Cs2NiSb2 [I4/m] / HSE06 / theoretical band gap 0.00 eV
chalcopyrite ZnSnP2 [I-42d] / DD-RSH-CAM with spin-orbit coupling / theoretical band gap 1.77 eV [observed: band gap 1.45 eV (chalcopyrite)]
(PH4)(PHF2)2(PO2F2) [C2] / r2SCAN+rVV10 / theoretical band gap 4.28 eV
RbCuHgF6 [F-43m] / HSE06 / theoretical band gap 2.30 eV